Calculations on Ni2Te [P6_3/mmc] with MS0 yield an electronic density of states near the Fermi level (within about 0.2 eV) of 0.671 states/eV per atom.
Calculations on W2C [P-31m] with TPSS yield an electronic density of states near the Fermi level (within about 0.2 eV) of 0.578 states/eV per atom.
Calculations on Mo2Ru3 [P3m1] (at 4 GPa) with DFT-LDA yield an electronic density of states near the Fermi level (within about 0.2 eV) of 0.913 states/eV per atom.
Calculations on platinous sulfide (PtS) [F-43m] with DFT-LDA yield an electronic density of states near the Fermi level (within about 0.2 eV) of 0.868 states/eV per atom, a mean carrier speed at the Fermi energy of 6.156 10⁵ m/s and a ΔE relative to P42/mmc of 453.6 meV/atom.
With r²SCAN+SOC, we obtain for SrCu2GeSb2 [P-3m1] (biaxially strained by +2% in the (0001) plane, cell otherwise fixed) an electronic density of states near the Fermi level (within about 0.2 eV) of 0.116 states/eV per atom, an energy difference ΔE with respect to the unstrained lattice of 8.532 meV/atom and an avg. in-plane stress (+ = tension) of 2.814 GPa.
With TM, we obtain for In5AsSb4 [R-3m] (at 4 GPa) an electronic density of states near the Fermi level (within about 0.2 eV) of 0.587 states/eV per atom.
Calculations on RuCu7 [Fm-3m] with WC yield an electronic density of states near the Fermi level (within about 0.2 eV) of 0.676 states/eV per atom.
Calculations on TaPtSi [Cmcm] with HSE yield an electronic density of states near the Fermi level (within about 0.2 eV) of 0.478 states/eV per atom.